As<sub>2</sub>Ga<sub>5</sub>P<sub>2</sub>Sb (R3m); PET-MAD-S 1.6+D3(BJ) (machine-learned potential); E<sub>f</sub>: -0.38 eV/atom
zinc monosulfide (P4<sub>2</sub>/mnm), (001)-oriented surface, film thickness 15.2 Å; PBE+D3(BJ); IP: 6.03 eV [measured: ZnS (phase not stated): ionisation energy = 7.5 eV]
luzonite-type InGa3P4 (P-43m); DFT (PBE); longitudinal wave velocity of the polycrystalline aggregate: 5.576 km/s; transverse elastic wave velocity in the polycrystal: 3.241 km/s; Debye temperature from elastic constants: 380.9 K
GeO<sub>16</sub>Si<sub>3</sub>Sn<sub>4</sub> (Imm2), neutral tin vacancy (site 3 of 4), calculated in a cell of 24 atoms; WC; theoretical largest E<sub>g</sub> near the Fermi energy: 1.313 eV; theoretical E<sub>gap</sub> (HOMO-LUMO): 0.000 eV
NiSi<sub>4</sub>Ti<sub>3</sub> (Pm), germanium incorporated on the silicon sublattice (10-fold site), dopant: Ge, 12.5%; DFT-LDA; DOS within ~0.4 eV of E<sub>F</sub>: 0.501 states/eV per atom
platinum disulphide (P-3m1), freestanding sheet, 1L nanosheet; PBE+D3(BJ); cleavage energy: 0.58 J/m^2
ScInN2 (R-3m), Zn substituting for In, 1 in 8; DFT (PBE); unit-cell parameter a: 3.256 Å; lattice constant c: 31.65 Å; average distance from the dopant site to its 6 nearest neighbors: 2.322 Å; atomic volume change ΔΩ/Ω<sub>0</sub>: -1.104 %
phenacite-type trigermanium tetranitride, neutral germanium self-interstitial, calculated in a cell of 28 atoms; B3LYP (remark: doubtful: the moment doesn't fit the electron count, so bands are partly filled on this k-mesh); theoretical largest E<sub>g</sub> near the Fermi energy: 2.188 eV; theoretical E<sub>gap</sub> (HOMO-LUMO): 0.000 eV; total spin moment m<sub>s</sub> of the cell: 1 μ_B; highest spin magnetic moment among all atomic sites: 0.381 μ_B